Crystal; System; Functional; Remark; Grafting energy per molecule from the vapour onto the ungrafted surface (favourable when negative) [eV]; Area-normalized reaction energy with respect to the uncoated substrate and the vapor (negative values favorable) [eV/nm²]
4H-SiC(0001) slab whose top Si atoms each carry one OH; ordered monolayer of the silanetriol C11H24O3Si (O-H* + R-Si(OH)3 → O-Si(OH)2R* + H2O, R = undec-10-enyl), 4.07 molecules per nm², 1 per cell; rev-vdW-DF2; "not checked against measurements; on the hexagonally stacked one of this polytype's two terraces; the silanes aren't cross-linked"; -1.17; -4.8